{"compound": "Ag₂Al₂SSe₃", "space_group": "C2", "method": "HSEsol", "calculated energy band gap [eV]": 2.40}
{"compound": "CaNb₂IrPt", "space_group": "Fmm2", "method": "DFT-r2SCAN", "calculated energy band gap [eV]": 0.00}
{"compound": "SrZnSb2", "space_group": "Pnma", "system": "(010) surface, 10.9 Å film", "method": "HSEsol", "calculated energy band gap [eV]": 0.00}
{"compound": "La₂PbI₂", "space_group": "P3̄m1", "system": "isolated sheet, 2 layers", "method": "optB86b-vdW", "calculated energy band gap [eV]": 0.19}